Calculated properties

## titanium sulfide (TiS3) (space group P21/m)
r²SCAN+rVV10 results
exfoliation energy: 22.2 meV/Å²
exfoliation energy excluding the vdW contribution: 5.19 meV/Å²